{"compound": "Zn2MnSnO6", "space_group": "R3", "method": "r2SCAN+U+rVV10", "ρ [g/cm³]": 6.36, "formation energy with respect to competing phases [meV per atom]": 56}